Calculated properties

Q: What does PBEsol give for Au2 Hf1 In1 [P4/mmm]?
A: The lowest q = 0 optical phonon frequency ν_opt (minus sign if imaginary) is 56.69 cm^-1.

Task: estimate the HSE06 result for K3 S4 Ta1 [I-43m] (remark: without LO-TO splitting).
Answer: highest-frequency Γ mode without LO–TO splitting 431 cm^-1

Task: estimate the MACE-MPA-0 (machine-learned potential) result for C1 Mo2 N1 Ti2 [Imm2].
Answer: Voigt–Reuss–Hill shear modulus 87.28 GPa, Young's modulus (Voigt–Reuss–Hill average) 231.0 GPa, ν_VRH 0.323, vL (polycrystal) 6.927 km s⁻¹, S-wave velocity of the polycrystalline material 3.541 km s⁻¹ and elastic Debye temperature θD 509.3 K

Q: What does SCAN+rVV10 give for Al3 Ni2 Ta1 [P4/mmm]?
A: The V/N is 13 Å^3/atom.

Task: estimate the PBEsol result for InGaN2 [Cm].
Answer: V/N 13 Å^3/atom

Task: estimate the HSE06+D3(BJ) result for Cl3 H3 S3 Ti1 Zr2 [Cm].
Answer: lowest q = 0 optical phonon frequency ν_opt (minus sign if imaginary) 142.4 cm^-1

Q: What does r2SCAN give for Mg3 Sc4 Zr1 [P4/mmm]?
A: The electronic density of states near the Fermi level (within about 0.2 eV) is 0.991 states/eV per atom.

Task: estimate the r2SCAN result for VTa2 [I4/mmm].
Answer: product of resistivity and electron mean free path in the ab plane 4.160 10⁻¹⁶ Ω m² and product of resistivity and electron mean free path along the c direction 6.714 10⁻¹⁶ Ω m²

Task: estimate the MACE-MPA-0 (machine-learned potential) result for In5P4Sb [Imm2] (-2.4% biaxial strain in the (100) plane).
Answer: V/N 27 Å^3/atom

Q: What does MVS give for Cs1 F6 Li1 Zr1 [P312]?
A: The calculated minimum vertical band gap is 7.834 eV.

Q: What does DD-RSH-CAM give for Bi1 Cl6 In1 Na2 [R3]?
A: The calculated band gap is 4.8 eV.

Task: estimate the LDA (VWN) result for La1 Ni1 P1 [I41md].
Answer: calculated band gap 0.0 eV

Task: estimate the PBEsol result for B1 Ca2 Cu1 [R3m] (remark: doubtful).
Answer: mean magnitude of the group velocity on the Fermi surface 3.123 10⁵ m/s and product of resistivity and electron mean free path along the c direction 35.01 10⁻¹⁶ Ω m²

Task: estimate the DD-r2SCANH result for ZnPInS4 [Imma].
Answer: calculated band gap 1.4 eV

Q: What does PBEsol give for As1 K2 Li4 Sb1 [Pmm2]?
A: The formation energy from the elements is -0.6 eV per atom.

Q: What does r2SCAN give for La2ZrTaGe2 [Immm] (on the lattice of La2HfZrGe2)?
A: The mean distance to the closest neighbouring atom is 2.967 angstrom and the mean distance d_avg of the 8 nearest atoms from the Ta site is 2.942 angstrom.

Task: estimate the HISS result for Al2 Ga1 In3 N6 [C2/m].
Answer: calculated band gap 3.4 eV

Task: estimate the SG4 result for Ga4P2AsSb [P3m1] (-1% uniaxial strain along [1-100]).
Answer: strain energy per atom 0.540 meV atom⁻¹ and uniaxial stress σ (positive in tension) -0.889 GPa

Task: estimate the B3PW91 result for SrMg5Bi4 [P-3m1].
Answer: calculated minimum vertical band gap 1.014 eV

Task: estimate the HSE06 result for Hg1 Pb4 S5 [R-3m].
Answer: calculated minimum vertical band gap 1.006 eV

Task: estimate the r2SCAN result for Ag2 K2 S4 Th1 [C2/m] (+0.8% uniaxial strain along [100]).
Answer: lowest q = 0 optical phonon frequency ν_opt (minus sign if imaginary) 56.64 cm^-1

Q: What does r2SCAN give for CsLi2SeCl [I4mm] (remark: doubtful)?
A: The me* is 0.41 m_e.

Task: estimate the optB88-vdW result for Ru2 Ta2 W1 [I4mm] (on the lattice of Ta2WMo2).
Answer: electronic density of states near the Fermi level (within about 0.2 eV) 1.432 states/eV per atom

Task: estimate the PBEsol result for Ag2 Bi1 Br2 I4 Tl1 [P1] (remark: without LO-TO splitting).
Answer: highest-frequency Γ mode without LO–TO splitting 151 cm^-1